DFT results

Ruddlesden-Popper dibarium stannate, (100) facet, 8.3 Å thick film by PBEsol → ionization energy 4.16 eV